crystal, space group, system, theory, result
lutetium titanium silicide LuTiSi, "P4/nmm, tetragonal", -, DFT (PBEsol), formation energy -0.71 eV per atom
CdB₂PbO₆, "R3̄, rhombohedral", (101̄0) in-plane biaxial strain of +2.4%, PET-OMat-S (machine-learned potential), energy relative to the unstrained structure 6.914 meV per atom; mean in-plane stress (negative in compression) 3.766 GPa